DFT results

## Nb5MnRu10B4 (#83)
DFT (r2SCAN) results
number of electrons in occupied 2p states per B atom: 2.4
DOS-weighted average of E − EF over occupied B 2p states: -4.58 eV

## BaY2NiO5 (#71)
r²SCAN+U shifted to the HSE06 gap results
zero-frequency electronic refractive index: 2.02
high-frequency dielectric constant ε∞: 4.06
refractive index n (λ = 589 nm): 2.06
birefringence Δn at long wavelengths: 0.034
optical anisotropy Δn (589 nm): 0.038
Vd: 36

## Cd(NH2)I (#51)
r²SCAN+SOC results
VB spin splitting: 0.00 meV
linear-in-k valence-band spin-splitting parameter: 0.00 eV Å
spin splitting of the conduction band: 0.00 meV
conduction-band spin-splitting coefficient α: 0.00 eV Å

## La5Cu19P12 (#189)
DFT (r2SCAN) results
crystal density: 6.79 g/cm³

## PrNiGa (#62)
DFT (r2SCAN) results
E_form: -0.55 eV/atom

## UPd2Si2 (#139)
DFT (r2SCAN) results
crystal density: 9.79 g/cm³

## Cs6AuH3Br2 (#12)
r²SCAN+rVV10 shifted to the HSE06 gap results
direct optical absorption onset E_onset at 1 μm⁻¹: 3.26 eV
calculated absorption edge offset above Eg: 0.01 eV
direct optical absorption onset E_onset at 10 μm⁻¹: 3.94 eV
direct absorption coefficient at 589 nm: 0.00 per μm
maximum theoretical PV efficiency for a 0.5-micrometer-thick absorber (direct absorption only): 2.4 %

## WIr2Pt4 (#12)
DFT (r2SCAN) results
mean Bader atomic volume of tungsten: 12.1 Å3
mean Bader atomic volume of iridium: 15.2 Å3
mean Bader atomic volume of platinum: 15.6 Å3

## Sc2Ni2Rh4B (#139)
DFT (r2SCAN) results
optical reflectivity R at 450 nm: 56 %
optical reflectivity R at 550 nm: 56 %
optical reflectivity R at 633 nm: 55 %
optical reflectivity R at 650 nm: 56 %

## Sc3Ni2Ga9 (Immm)
DFT (r2SCAN) results
Ni–Ga nearest-neighbor distance: 2.43 angstrom
nearest-neighbour spacing d(Ga–Ga): 2.46 angstrom
Sc–Ni nearest-neighbor distance: 2.91 angstrom
Sc–Ga nearest-neighbor distance: 2.94 angstrom

## BaBiO(BO3) (Pnma)
r²SCAN shifted to the HSE06 gap results
n (E ∥ a, λ = 589 nm): 1.96
nb(589 nm): 2.06
refractive index along the c axis at 589 nm: 1.95

## CuZnSi2O6 (#15)
r²SCAN+U results
absolute value of eQV_zz/h at the zinc nucleus: 31.2 MHz
max. NQR freq. (Zn): 9.19 MHz
EFG Vzz (Si): -2.28 ×10²¹ V/m²
asymmetry parameter η of the Si EFG tensor: 0.26

## RbNa2AlF6 (#14)
DFT (r2SCAN) results
electron effective mass m*: 0.56 m₀

## Pd15InSn4 (#123)
DFT (r2SCAN) results
optical reflectivity R at 450 nm: 63 %
optical reflectivity R at 550 nm: 67 %
optical reflectivity R at 633 nm: 68 %
optical reflectivity R at 650 nm: 68 %

## Zr12Co5Bi (#71)
DFT (r2SCAN) results
electronic density of states at the Fermi level N(EF): 0.73 per eV per atom

## ilmenite zinc metastannate
DFT (r2SCAN) results
number of electrons in occupied 2p states per O atom: 5.1
occupied O 2p band centre relative to the VBM: -2.32 eV

## K6Tl2Sb3 (#15)
r²SCAN+rVV10 shifted to the HSE06 gap results
calculated absorption edge offset above Eg: 0.08 eV
direct optical absorption onset E_onset at 10 μm⁻¹: 0.62 eV
direct absorption coefficient at 589 nm: 29 per μm
maximum theoretical PV efficiency for a 0.5-micrometer-thick absorber (direct absorption only): 14.2 %

## Y4N3 (R-3m)
r²SCAN+rVV10 results
optical reflectivity R at 450 nm: 11 %
optical reflectivity R at 550 nm: 18 %
optical reflectivity R at 633 nm: 37 %
optical reflectivity R at 650 nm: 40 %

## DyCdGa (P-62m)
DFT (r2SCAN) results
EFG Vzz (Cd): -3.30 ×10²¹ V/m²
asymmetry parameter η of the Cd EFG tensor: 0.76

## NpPuO6Br2 (C2/m)
DFT (r2SCAN) results
Np spin moment magnitude (with SOC): 0.19 μB
Pu spin moment magnitude (with SOC): 1.44 μB
total spin moment (SOC included): 2.01 μB per formula unit

## Sr2NiAs2 (#12)
DFT (r2SCAN) results
real permittivity ε′ at 633 nm: 4.2
ε″(633 nm): 12

## LaYInSn (#38)
DFT (r2SCAN) results
logarithmic derivative of the magnetic moment with respect to volume: -0.47
inverse volume compressibility: 59.6 GPa

## LaPd3Pt2 (P6/mmm)
DFT (r2SCAN) results
free-carrier plasma frequency: 4.43 eV
rms Fermi velocity ⟨v_F²⟩^(1/2): 4.12 ×10⁵ m/s
electrical resistivity times electron MFP: 11.2 ×10⁻¹⁶ Ω m²
minimum plasma energy ħω_p: 3.46 eV
largest intraband plasma frequency: 5.91 eV
ρ × λ (best axis): 6.57 ×10⁻¹⁶ Ω m²

## LaY9Si8 (#4)
DFT (r2SCAN) results
spontaneous magnetization: 0.081 T
spin polarisation at the Fermi level: 30 %

## Cs2KPa2O7 (#139)
DFT (r2SCAN) results
net magnetization: 0.06 Bohr magnetons per atom

## manganese(II) perrhenate (#12)
r²SCAN+U+rVV10 results
EFG Vzz (Mn): 1.29 ×10²¹ V/m²
asymmetry parameter η of the Mn EFG tensor: 0.06
absolute value of eQV_zz/h at the manganese nucleus: 10.3 MHz
max. NQR freq. (Mn): 3.09 MHz
EFG Vzz (Re): -11.0 ×10²¹ V/m²
asymmetry parameter η of the Re EFG tensor: 0.85

## KLuGe2O6 (#15)
DFT (r2SCAN) results
electron effective mass m*: 0.45 m₀

## Rb3TiOF5 (#107)
hybrid DFT (HSE06) results
calculated energy gap: 6.23 eV

## IrSb2 (#58)
DFT (r2SCAN) results
C_abs/V of a small sphere in water (400–700 nm): 6.5 μm²/μm³
C_abs/V of a small sphere in water (700–1350 nm): 4.9 μm²/μm³

## Co5PdTe12 (#12)
r²SCAN+rVV10 results
Co 3d projected DOS at the Fermi level (states/eV per Co atom): 0.53
Pd 4d projected DOS at the Fermi level (states/eV per Pd atom): 0.093
Te 5s projected DOS at the Fermi level (states/eV per Te atom): 0.009
Te 5p projected DOS at the Fermi level (states/eV per Te atom): 0.38

## Y2MnN3 (#71)
DFT (r2SCAN) results
n-type DOS effective mass: 2.3 m₀
effective density of states at the conduction band edge at 300 K: 8.5e+19 cm^-3
E(next same-spin CB) − E(lowest CB): 1.37 eV
effective hole mass: 0.82 m₀
density of states effective mass of holes: 0.84 m₀
effective valence band density of states (300 K): 1.9e+19 cm^-3

## Ti4OTe9I4 (#15)
r²SCAN+rVV10 results
electron effective mass m*: 2.40 m₀